Calculated properties

UCo$_{5}$ (space group F-43m, #216) by r2SCAN => largest local moment 1.96 Bohr magnetons, saturation magnetisation μ_0M_s 0.76 T, abs((N_↑ − N_↓)/(N_↑ + N_↓)) at E$_{F}$ 83 %
Fe$_{3}$Pd$_{13}$ (space group Amm2, #38), (1 0 0) surface plane by r2SCAN => surface energy σ 1.76 J/m²